Calculated properties

compound & symmetry & system & method & remark & isotropic part of the ²⁹Si hyperfine tensor [MHz] & b(²⁹Si) (A∥ = a + 2b) [MHz] \\
\hline
zinc-blende SiC & - & W$_\text{Si}$, 3C polytype, charge 0, spin 1, about Td symmetry, nucleus: Si with 4 C at 1.88 to 1.89 Å, 6.18 Å from the atom with the most spin, mean of 12 alike & hybrid DFT (HSE06) & the isotropic part lacks core polarization & -1.24 & -0.08 \\
zinc-blende Si$_{0.5}$Ge$_{0.5}$ & - & interstitial vanadium atom, an ordered alloy, charge +1, spin 2, about Td symmetry, nucleus: Si with 4 Ge at 2.40 Å, 6.06 Å from the atom with the most spin, mean of 12 alike & DD-PBE0 on HSE06 geometries & the ground state is unsure; a mean over unlike nuclei or directions; the isotropic part lacks core polarization & -2.42 & -0.16 \\
sinoite (Si$_{2}$N$_{2}$O) & - & Co$_\text{Si}$, charge -1, spin 2, about C1 symmetry, nucleus: Si with 1 O at 1.63 Å and 3 N at 1.68 to 1.74 Å, 2.96 Å from the atom with the most spin & r2SCAN on HSE06 geometries & the isotropic part lacks core polarization & -0.88 & -0.40 \\
Si & - & Zn$_\text{Si}$–Li$_\text{i}$ center, charge 0, spin 1/2, about C1 symmetry, nucleus: Si with 4 Si at 2.36 to 2.37 Å, 7.69 Å from the atom with the most spin & DD-PBE0 on HSE06 geometries & probably depends on the cell's size; the isotropic part lacks core polarization & -5.98 & -3.14 \\
beta-Si$_{3}$N$_{4}$ & - & Hf$_\text{Si}$–Si$_\text{N}$ center, charge -2, spin 1/2, on the N site with 3 Si at a mean 1.74 Å, about C1 symmetry, nucleus: Si with 1 N at 2.21 Å and 2 Si at 2.39 to 2.46 Å, part of the defect and with the most spin & DD-PBE0 on HSE06 geometries & the isotropic part lacks core polarization & 3.69 & -51.7 \\
α-quartz SiO$_{2}$ & P3$_{2}$21, trigonal & Mg$_\text{Si}$–Mg$_\text{Si}$ center, charge -1, spin 1/2, about C1 symmetry, nucleus: Si with 4 O at 1.56 to 1.64 Å, 3.88 Å from the atom with the most spin & hybrid DFT (HSE06) & the isotropic part lacks core polarization & -2.57 & -0.59 \\
zircon-type HfSiO$_{4}$ & - & N$_\text{O}$–N$_\text{O}$ center, charge +1, spin 1/2, about C1 symmetry, nucleus: Si with 3 O at 1.60 to 1.61 Å and 1 N at 1.78 Å, 1.78 Å from the atom with the most spin & r2SCAN on HSE06 geometries & a lower, rearranged state exists; the isotropic part lacks core polarization & 23.3 & -0.65 \\
AlN & - & Si$_\text{Al}$–Zr$_\text{Al}$ center, charge +1, spin 1/2, about C1 symmetry, nucleus: Si with 4 N at 1.73 to 1.79 Å, part of the defect, 3.25 Å from the atom with the most spin & PBEsol on HSE06 geometries & the isotropic part lacks core polarization & -42.6 & -1.96 \\